Calculated properties

Crystal & Symmetry & System & Method & Remark & Result \\
\hline
zirconium iron boride ZrFe3B2 & P6/mmm & N substitutional on B, 1 out of 12 & DFT (PBEsol) & - & lattice constant a 4.867 Å; lattice constant c 2.979 Å; mean distance from the doped site to its 6 nearest neighbours 1.947 Å; change in volume per atom -0.715 % \\
titanium tantalum boride TiTaB3 & Cmcm & (001)-oriented surface, thickness t = 7.7 Å & r2SCAN+SOC & doubtful: it includes the strain energy of another functional's geometry & surface energy 3.85 J/m² \\
Hf5Ru6Sn intermetallic & Immm & neutral Hf monovacancy (site 3 of 3), calculated in a cell of 24 atoms & r2SCAN meta-GGA & - & density of states within about 0.4 eV of the Fermi level 0.499 states/eV per atom \\
iron indium oxide FeIn2O4 & I41/amd & - & AM05 & - & density of states within about 0.4 eV of the Fermi level 0.486 states/eV per atom; spin polarisation near the Fermi level -95.06 %; largest spin moment on one atom 3.649 μB \\